{"formula": "adsorbate-free Nb(110) surface", "case": "ordered monolayer of the amine C12H27N (R-NH2 → RNH2*, R = dodecyl), molecular coverage 5.21 nm⁻², 2 per periodic cell", "xc": "rev-vdW-DF2", "remark": "this kind of calculation missed its lab check; such tilts were far too large", "mean tilt of the tails from the surface normal [degrees]": 24}
{"formula": "clean ZrN(100) surface", "case": "ordered monolayer of the thiol C12H26S (R-SH → RS* + ½ H2, R = dodecyl), molecular coverage 3.82 nm⁻², 2 per periodic cell", "xc": "rev-vdW-DF2", "remark": "this kind of calculation missed its lab check; such tilts were far too large", "mean tilt of the tails from the surface normal [degrees]": 49.5}
{"formula": "clean AlN(101̄0) surface", "case": "ordered monolayer of the phosphonic acid C6H7O3P (R-PO(OH)2 → RPO3H* + H*, R = phenyl, H* on a surface anion), molecular coverage 2.59 nm⁻², 2 per periodic cell", "xc": "rev-vdW-DF2", "remark": "this kind of calculation missed its lab check; such tilts were far too large; protons moved, so the layer isn't quite the equation's product", "mean tilt of the tails from the surface normal [degrees]": 25.5}
{"formula": "bare RuAl(110)", "case": "ordered monolayer of the carboxylic acid C13H10O2 (R-COOH → RCOO* + ½ H2, R = biphenyl-4-yl), 3.99 molecules per nm², 2 per cell", "xc": "rev-vdW-DF2", "remark": "this kind of calculation missed its lab check; r2SCAN+rVV10's magnetism here may be an artefact; such tilts were far too large", "mean tilt of the tails from the surface normal [degrees]": 12}
{"formula": "adsorbate-free Au(111) surface", "case": "ordered monolayer of the carboxylic acid C12H22O2 (R-COOH → RCOO* + ½ H2, R = undec-10-enyl), molecular coverage 5.49 nm⁻², 2 per periodic cell", "xc": "rev-vdW-DF2", "remark": "this kind of calculation missed its lab check; such tilts were far too large; without the herringbone reconstruction", "mean tilt of the tails from the surface normal [degrees]": 30}
{"formula": "adsorbate-free Ta(110) surface", "case": "ordered monolayer of the sulfonic acid C10H5F17O3S (R-SO3H → RSO3* + ½ H2, R = 1H,1H,2H,2H-perfluorodecyl), molecular coverage 3.72 nm⁻², 2 per periodic cell", "xc": "rev-vdW-DF2", "remark": "this kind of calculation missed its lab check; such tilts were far too large", "mean tilt of the tails from the surface normal [degrees]": 15}
{"formula": "adsorbate-free Co(0001) surface", "case": "ordered monolayer of the phosphonic acid C7H9O3P (R-PO(OH)2 → RPO3H* + ½ H2, R = benzyl), molecular coverage 4.76 nm⁻², 2 per periodic cell", "xc": "rev-vdW-DF2", "remark": "this kind of calculation missed its lab check; such tilts were far too large", "mean tilt of the tails from the surface normal [degrees]": 19.5}
{"formula": "adsorbate-free Cu(110) surface", "case": "ordered monolayer of the amine C10H6F17N (R-NH2 → RNH2*, R = 1H,1H,2H,2H-perfluorodecyl), molecular coverage 3.72 nm⁻², 2 per periodic cell", "xc": "rev-vdW-DF2", "remark": "this kind of calculation missed its lab check; such tilts were far too large", "mean tilt of the tails from the surface normal [degrees]": 23}
{"formula": "adsorbate-free Re(0001) surface", "case": "ordered monolayer of the thiol C6H6S (R-SH → RS* + ½ H2, R = phenyl), molecular coverage 5.08 nm⁻², 2 per periodic cell", "xc": "rev-vdW-DF2", "remark": "this kind of calculation missed its lab check; such tilts were far too large", "mean tilt of the tails from the surface normal [degrees]": 2.5}
{"formula": "clean NiAl(110) surface", "case": "ordered monolayer of the amine C4H11N (R-NH2 → RNH2*, R = butyl), molecular coverage 3.46 nm⁻², 2 per periodic cell", "xc": "rev-vdW-DF2", "remark": "this kind of calculation missed its lab check; such tilts were far too large", "mean tilt of the tails from the surface normal [degrees]": 64}
{"formula": "bare tetragonal SrTiO3(001), TiO2-ended", "case": "ordered monolayer of the carboxylic acid C19H38O2 (R-COOH → RCOO* + H*, R = octadecyl, H* on a surface anion), 4.95 molecules per nm², 3 per cell", "xc": "rev-vdW-DF2", "remark": "this kind of calculation missed its lab check; such tilts were far too large", "mean tilt of the tails from the surface normal [degrees]": 31}
{"formula": "bare GaN(10-10)", "case": "ordered monolayer of the thiol C11H24OS (R-SH → RS* + H*, R = 11-hydroxyundecyl, H* on a surface anion), 2.43 molecules per nm², 2 per cell", "xc": "rev-vdW-DF2", "remark": "this kind of calculation missed its lab check; such tilts were far too large", "mean tilt of the tails from the surface normal [degrees]": 63}
{"formula": "bare CoSi2(111), ending in a Si-Co-Si trilayer", "case": "ordered monolayer of the thiol C6H6S (R-SH → RS* + ½ H2, R = phenyl), 3.28 molecules per nm², 2 per cell", "xc": "rev-vdW-DF2", "remark": "this kind of calculation missed its lab check; such tilts were far too large", "mean tilt of the tails from the surface normal [degrees]": 48.5}
{"formula": "bare Ga₂O₃(010) in its β phase", "case": "ordered monolayer of the phosphonic acid C8H19O3P (R-PO(OH)2 → RPO3H* + H*, R = octyl, H* on a surface anion), molecular coverage 4.37 nm⁻², 3 per periodic cell", "xc": "rev-vdW-DF2", "remark": "this kind of calculation missed its lab check; such tilts were far too large; protons moved, so the layer isn't quite the equation's product", "mean tilt of the tails from the surface normal [degrees]": 36}
{"formula": "bare rutile SnO2(110)", "case": "ordered monolayer of the alcohol C18H38O (R-OH → RO* + H*, R = octadecyl, H* on a surface anion), 3.11 molecules per nm², 2 per cell", "xc": "rev-vdW-DF2", "remark": "this kind of calculation missed its lab check; sensitive to the slab's thickness; such tilts were far too large", "mean tilt of the tails from the surface normal [degrees]": 59}
{"formula": "clean RuO₂(110) surface", "case": "ordered monolayer of the phosphonic acid C6H7O3P (R-PO(OH)2 → RPO3H* + H*, R = phenyl, H* on a surface anion), molecular coverage 5.1 nm⁻², 2 per periodic cell", "xc": "rev-vdW-DF2", "remark": "this kind of calculation missed its lab check; r2SCAN+rVV10's magnetism here may be an artefact; such tilts were far too large; not every molecule is bonded to the surface; protons moved, so the layer isn't quite the equation's product; without spin, though the layer may be magnetic", "mean tilt of the tails from the surface normal [degrees]": 13.5}
{"formula": "H-terminated Ge(111) (one H per surface Ge atom)", "case": "ordered monolayer of the alkene C12H7F17 (Ge-H* + R-CH=CH2 → Ge-CH2CH2R*, R = 1H,1H,2H,2H-perfluorodecyl), molecular coverage 2.89 nm⁻², 2 per periodic cell", "xc": "rev-vdW-DF2", "remark": "this kind of calculation missed its lab check; such tilts were far too large", "mean tilt of the tails from the surface normal [degrees]": 43}
{"formula": "bare Ag(111)", "case": "ordered monolayer of the alkyne C14H26 (R-C≡CH → RCC* + ½ H2, R = dodecyl), 3.97 molecules per nm², 2 per cell", "xc": "rev-vdW-DF2", "remark": "this kind of calculation missed its lab check; such tilts were far too large", "mean tilt of the tails from the surface normal [degrees]": 47}
{"formula": "bare wurtzite ZnO(10-10)", "case": "ordered monolayer of the carboxylic acid C11H5F17O2 (R-COOH → RCOO* + H*, R = 1H,1H,2H,2H-perfluorodecyl, H* on a surface anion), 2.39 molecules per nm², 2 per cell", "xc": "rev-vdW-DF2", "remark": "this kind of calculation missed its lab check; such tilts were far too large", "mean tilt of the tails from the surface normal [degrees]": 56.5}
{"formula": "adsorbate-free Ni(111) surface", "case": "ordered monolayer of the alkyne C10H18 (R-C≡CH → RCC* + ½ H2, R = octyl), molecular coverage 5.5 nm⁻², 2 per periodic cell", "xc": "rev-vdW-DF2", "remark": "this kind of calculation missed its lab check; such tilts were far too large", "mean tilt of the tails from the surface normal [degrees]": 21.5}